DFT results

Si-site Ga in β-N4Si3 (space group P6_3/m, #176) (charge q = 0, spin moment 1 μB, orientationally averaged) was studied in r2SCAN + T-matrix and Boltzmann transport (remark: this method missed its lab check; leaves out scattering by the defect's spin or reorientation; may not be converged in the phonon mesh; this method makes the pure crystal's conductivity far too high; a defect's relative effect may be much too large; sensitive to a small gap between the defect's levels), where its threshold defect concentration (lowering the lattice thermal conductivity at 300 K by 10%) equals 3.6e+18 cm⁻³ and its threshold defect concentration (lowering the lattice thermal conductivity at 300 K by 50%) equals 5.3e+19 cm⁻³.
Within HSE06 (partly with r2SCAN force constants) + T-matrix and Boltzmann transport, a substitutional Se atom in diamond cubic Si (electrically neutral) (remark: the same calculation in r2SCAN missed its lab check; rough, as its electronic state depends on the k-points; the force constants are rough) is found to have a threshold defect concentration (lowering the lattice thermal conductivity at 300 K by 10%) of 2.9e+18 cm⁻³ and a threshold defect concentration (lowering the lattice thermal conductivity at 300 K by 50%) of 5.5e+19 cm⁻³.
Fe on In's site in ZnInGaO4 (space group R3m) (ordered model, charge +1, 4 unpaired electrons, no free-carrier scattering, averaged over directions) was studied in HSE06 (partly with r2SCAN force constants) + T-matrix and Boltzmann transport (remark: the same calculation in r2SCAN missed its lab check on dopants that give free carriers; the defect's scattering is probably a little low; leaves out scattering by the defect's spin or reorientation; the change in the bonds probably reaches beyond the atoms calculated; the real, disordered material conducts heat much less well), where its threshold defect concentration (lowering the lattice thermal conductivity at 300 K by 10%) equals 5.9e+19 cm⁻³.
Se-site P in zinc-blende SeZn (q = -1, no scattering by free electrons or holes) was studied in HSE06 (partly with r2SCAN force constants) + T-matrix and Boltzmann transport (remark: the same calculation in r2SCAN missed its lab check on dopants that give free carriers; the defect's scattering is probably a little low), where its threshold defect concentration (lowering the lattice thermal conductivity at 300 K by 10%) equals 8.4e+19 cm⁻³.
Within PBEsol (partly with r2SCAN force constants) + T-matrix and Boltzmann transport, As in an interstitial position in zinc-blende GaP (space group F-43m, #216) (q = -1, no scattering by free electrons or holes) (remark: the same calculation in r2SCAN missed its lab check on dopants that give free carriers; the defect's scattering is probably a little low; from a small supercell, whose images affect the defect strongly) is found to have a threshold defect concentration (lowering the lattice thermal conductivity at 300 K by 10%) of 5.6e+17 cm⁻³ and a threshold defect concentration (lowering the lattice thermal conductivity at 300 K by 50%) of 1e+19 cm⁻³.